Simulation summary

When a sheet of TiSSe is calculated with r²SCAN, the WF is 5.48 eV.

When a two-dimensional structure of GeSc$_2$Se$_4$ is calculated with DFT-LDA, the WF is 5.37 eV.